DFT results

Ta (tantalum metal) (Im-3m), impurity-diffusion jump of one aluminum atom into a neighboring tantalum vacancy, 2.86 Å jump with fractional vector 0.5, 0.5, 0.5; RPBE (remark: not checked against measurements); energy barrier Eb: 0.59 eV
Ta2Si (ditantalum silicide) (I4/mcm), exchange of a host Ta atom with a neighboring Ta vacancy, 2.85 Å jump with fractional vector 0.33, -0.33, 0; r²SCAN (remark: not checked against measurements); energy barrier Eb: 1.49 eV
W (Im-3m), jump of one solute Ga atom into a neighboring W vacancy, 2.74 Å jump with fractional vector 0.5, 0.5, 0.5; r²SCAN (remark: not checked against measurements); energy barrier Eb: 0.31 eV
Ru (ruthenium metal) (P6_3/mmc), impurity-diffusion jump of one iridium atom into a neighboring ruthenium vacancy, 2.64 Å jump with fractional vector 0.33, 0.67, 0.5; r²SCAN (remark: not checked against measurements); energy barrier Eb: 2.66 eV
Ru2Al3 (I4/mmm), exchange of a host Ru atom with a neighboring Ru vacancy, 3.08 Å jump with fractional vector 0, -1, 0; r²SCAN (remark: not checked against measurements); energy barrier Eb: 3.09 eV
Ni2Si (dinickel silicide) (Pnma), exchange of a host Ni atom with a neighboring Ni vacancy, 2.54 Å jump with fractional vector -0.5, 0, -0.09, from the 4c Ni site whose nearest neighbor is Si at 2.32 Å to an equivalent one; RPBE (remark: not checked against measurements); energy barrier Eb: 1.20 eV
Pt2Si (diplatinum silicide) (I4/mmm), exchange of a host Si atom with a neighboring Si vacancy, 3.95 Å jump with fractional vector -1, 0, 0; RPBE (remark: not checked against measurements; the jump passes through an intermediate minimum); energy barrier Eb: 2.67 eV
OsSi (osmium monosilicide) (Pm-3m), exchange of a host Os atom with a neighboring Os vacancy, 2.94 Å jump with fractional vector 1, 0, 0; r²SCAN (remark: not checked against measurements); energy barrier Eb: 4.58 eV
Nb (niobium metal) (Im-3m), exchange of a host Nb atom with a neighboring Nb vacancy, 2.86 Å jump with fractional vector 0.5, 0.5, 0.5; GGA-PBEsol (remark: not checked against measurements); energy barrier Eb: 0.60 eV
Cu (copper) (Fm-3m), impurity-diffusion jump of one silver atom into a neighboring copper vacancy, 2.53 Å jump with fractional vector 0, 0.5, 0.5; RPBE (remark: not checked against measurements); energy barrier Eb: 0.50 eV
Al (aluminum) (Fm-3m), impurity-diffusion jump of one hafnium atom into a neighboring aluminum vacancy, 2.83 Å jump with fractional vector 0, 0.5, 0.5; RPBE (remark: not checked against measurements); energy barrier Eb: 1.04 eV
Pt2Al3 (P-3m1), exchange of a host Al atom with a neighboring Al vacancy, 2.87 Å jump with fractional vector 0.33, 0.67, -0.29, from the 2d Al site to an equivalent one; r²SCAN (remark: not checked against measurements); energy barrier Eb: 0.81 eV
Rh (rhodium metal) (Fm-3m), impurity-diffusion jump of one palladium atom into a neighboring rhodium vacancy, 2.69 Å jump with fractional vector 0, 0.5, 0.5; GGA-PBEsol (remark: not checked against measurements); energy barrier Eb: 1.48 eV
Al2Ti (Cmmm), exchange of a host Ti atom with a neighboring Ti vacancy, 3.92 Å jump with fractional vector 1, 0, 0, with the a axis shorter than b; RPBE (remark: not checked against measurements); energy barrier Eb: 4.91 eV
Ru2Si (Pnma), jump of one host Ru atom into a neighboring Ru vacancy, 2.69 Å jump with fractional vector -0.5, 0, -0.08, from the 4c Ru site whose nearest neighbor is Si at 2.45 Å to an equivalent one; GGA-PBEsol (remark: not checked against measurements); energy barrier Eb: 2.07 eV
Ag (elemental silver) (Fm-3m), impurity-diffusion jump of one iridium atom into a neighboring silver vacancy, 2.9 Å jump with fractional vector 0, 0.5, 0.5; GGA-PBEsol (remark: not checked against measurements); energy barrier Eb: 1.42 eV